Simulation summary

According to GGA-PBEsol, NbGeAs (I4mm) has a calculated bandgap energy of 0.00 eV.